DFT results

Within HSE, Ni in an interstitial position in sapphire (Al₂O₃) (total magnetic moment 1 μB for q = +3 and 2 μB for q = +2) is found to have a mass-weighted displacement ΔQ between the charge states (+3/+2) of 1.40 amu^½ Å and a largest displacement of an atom between the charge states (+3/+2) of 0.12 Å.